DFT results

We ran PET-OMAD-S (machine-learned potential) on InGa₃Al₂P₆ [Cm] ((100) biaxial strain, ε = +2.4%) and found that its mean atomic volume is 21.8 A^3/atom.
When WMoSTe₃ [Pmc2₁] ((001) biaxial strain, ε = +1%) is calculated with rev-vdW-DF2, the mean atomic volume is 24.1 A^3/atom.
When TaSn₄S₁₀ [P-3m1] (+0.8% uniaxial deformation along [1-100]) is calculated with rVV10, the mean atomic volume is 23.0 A^3/atom.
When NaAlTe₂ [I4/mcm] (+3% uniaxial deformation along [100]) is calculated with PBE+D4, the mean atomic volume is 28.0 A^3/atom.